DFT results

* gaseous TiEt4: PBE0-D3(BJ) total dipole moment 0.06 D, highest occupied molecular orbital (HOMO) energy -6.84 eV, computed E<sub>gap</sub> (HOMO-LUMO) 5.69 eV, zero-point energy (ZPE) 663.8 kJ mol⁻¹, standard molar entropy S°_m(298 K) 551 J/(mol K), harmonic frequency of the mode with the highest IR intensity 3021 1/cm
* single gas-phase pair of neutral K and As atoms, lowest state found, positive when the dipole vector (− to +) points toward As: scalar-relativistic r2SCAN dipole at 0.2 Å internuclear separation -0.15 D, dipole at 0.25 Å internuclear separation -0.55 D, dipole at 0.3 Å internuclear separation -2.62 D, dipole at 0.35 Å internuclear separation -3.79 D, dipole at 0.4 Å internuclear separation -4.52 D, dipole at 0.45 Å internuclear separation -5.55 D
* gaseous SnH3Br: PBE0-D3(BJ) total dipole moment 2.28 D, highest occupied molecular orbital (HOMO) energy -8.15 eV, computed E<sub>gap</sub> (HOMO-LUMO) 6.94 eV, zero-point energy (ZPE) 54.9 kJ mol⁻¹, standard molar entropy S°_m(298 K) 288 J/(mol K), harmonic frequency of the mode with the highest IR intensity 687 1/cm
* gaseous Ga(acac)(Me)2, from the crystal with space group P-1, 2 formula units per primitive cell, hypothetical packing copied from the In analogue: rev-vdW-DF2 dipole moment magnitude 2.88 D, minimum harmonic wave number 23 1/cm, mean bond length ⟨d(Ga–O)⟩ 1.979 angstrom, mean bond length ⟨d(Ga–C)⟩ 1.961 angstrom
* an isolated pair of neutral Rb and Hg atoms, lowest electronic state found, positive if the Hg end is positive: scalar-relativistic r2SCAN dipole at 0.35 Å internuclear separation -2.74 D, dipole at 0.4 Å internuclear separation -1.80 D, dipole at 0.45 Å internuclear separation -0.67 D, dipole at 0.5 Å internuclear separation 0.15 D, dipole at 0.6 Å internuclear separation -3.11 D, dipole at 0.7 Å internuclear separation -4.51 D
* gaseous CH3N(CH3)Si(CH3)2SiH2CH3: ωB97X-D3(BJ) magnitude of the dipole moment 1.18 D
* gaseous SiMe3(Me-amd), name: (N,N'-dimethylacetamidinato)trimethylsilane: ωB97M-V without VV10//ωB97X-D3(BJ) permanent electric dipole moment 2.25 D
* gaseous Cr(hfac)3, hfac: hexafluoroacetylacetonato: PBE0-D3(BJ) total dipole moment 0.01 D, highest occupied molecular orbital (HOMO) energy -8.20 eV, computed E<sub>gap</sub> (HOMO-LUMO) 4.41 eV, zero-point energy (ZPE) 538.9 kJ mol⁻¹, standard molar entropy S°_m(298 K) 940 J/(mol K), harmonic frequency of the mode with the highest IR intensity 1245 1/cm
* gaseous SrCp2: PBE0-D3(BJ) total dipole moment 0.21 D, highest occupied molecular orbital (HOMO) energy -6.09 eV, computed E<sub>gap</sub> (HOMO-LUMO) 5.17 eV, zero-point energy (ZPE) 434.3 kJ mol⁻¹, standard molar entropy S°_m(298 K) 426 J/(mol K), harmonic frequency of the mode with the highest IR intensity 770 1/cm
* gaseous GaMe2(OCH2CF3): PBE0-D3(BJ) total dipole moment 3.02 D, highest occupied molecular orbital (HOMO) energy -7.94 eV, computed E<sub>gap</sub> (HOMO-LUMO) 7.35 eV, zero-point energy (ZPE) 312.9 kJ mol⁻¹, standard molar entropy S°_m(298 K) 461 J/(mol K), harmonic frequency of the mode with the highest IR intensity 1179 1/cm
* gaseous InMe2(OSiH3), name: dimethyl(siloxo)indium: ωB97M-V without VV10//ωB97X-D3(BJ) permanent electric dipole moment 3.49 D
* gaseous Y(triaz)3, triaz: 1,3-diisopropyltriazenido: PBE0-D3(BJ) total dipole moment 0.00 D, highest occupied molecular orbital (HOMO) energy -6.14 eV, computed E<sub>gap</sub> (HOMO-LUMO) 5.11 eV, zero-point energy (ZPE) 1603.7 kJ mol⁻¹, standard molar entropy S°_m(298 K) 909 J/(mol K), harmonic frequency of the mode with the highest IR intensity 1397 1/cm
* gaseous Mo(NtBu)2(NMe2)2: PBE0-D3(BJ) total dipole moment 0.23 D, highest occupied molecular orbital (HOMO) energy -5.50 eV, computed E<sub>gap</sub> (HOMO-LUMO) 5.10 eV, zero-point energy (ZPE) 1093.5 kJ mol⁻¹, standard molar entropy S°_m(298 K) 685 J/(mol K), harmonic frequency of the mode with the highest IR intensity 2972 1/cm
* gaseous Sn(OMe)4, name: tetramethoxotin: ωB97M-V without VV10//ωB97X-D3(BJ) permanent electric dipole moment 0.03 D
* single gas-phase pair of neutral He and Br atoms, lowest state found, positive when the dipole vector (− to +) points toward Br: scalar-relativistic r2SCAN dipole at 2.2 Å internuclear separation -0.34 D, dipole at 2.4 Å internuclear separation -0.22 D, dipole at 2.6 Å internuclear separation -0.14 D, dipole at 2.8 Å internuclear separation -0.09 D
* single gas-phase pair of neutral Cl and Zn atoms, lowest state found, positive when the dipole vector (− to +) points toward Zn: scalar-relativistic r2SCAN dipole at 1.8 Å internuclear separation 1.05 D, dipole at 2 Å internuclear separation 1.92 D